Calculated properties

crystal  symmetry  theory  remark  top optical phonon [cm⁻¹]
Ta₂Zr  P6₃/mmc  PET-MAD-S 1.6 (machine-learned potential)  without LO-TO splitting  199